First-principles data

| Crystal | Symmetry | System | Theory | Result | measured |
|---|---|---|---|---|---|
| Ta2N | P42/mnm | - | r2SCAN | net magnetization 0.0 μ_B/atom | - |
| thiogallate-type cadmium aluminum sulfide | - | - | r2SCAN+rVV10 | bulk modulus 46 GPa | bulk modulus 44.6 GPa (defect chalcopyrite, second-order Birch-Murnaghan fit, high-pressure X-ray diffraction) |
| ordered Sr0.75Ca0.25B2O4 | Pba2, no. 32 | - | r2SCAN | ΔEf -2.9 eV per atom | - |
| vanadium phosphorus trisulfide | C2/m, no. 12 | temperature: 300 | r2SCAN+rVV10 | four-phonon scattering rate of heat-carrying phonons normalized to their total rate at 300 K (Boltzmann equation, r2SCAN functional) 4.4 %; r2SCAN BTE mean free path Λ50 at 50% thermal conductivity accumulation at 300 K 89.5 nm | - |
| AlBa11Sb3As6 | Iba2, no. 45 | - | r2SCAN | ΔEf -1.3 eV per atom | - |
| carborundum(10-10) slab | P6_3/mmc, no. 194 | - | r2SCAN | γ_surf 2.5 J m⁻² | SiC (hexagonal, P63mc): mean surface energy 3 J/m² |
| NbTiBaKO6 | R3m, no. 160 | - | HSE06 | calculated direct gap Eg^dir 3.72 eV; calculated energy gap including spin-orbit interaction 3.70 eV | - |
| lead iron ruthenium oxide (Pb2FeRuO6) | I4mm, no. 107 | - | HSE06 | maximum local magnetic moment 3.79 Bohr magnetons; saturation magnetization 0.00 T | - |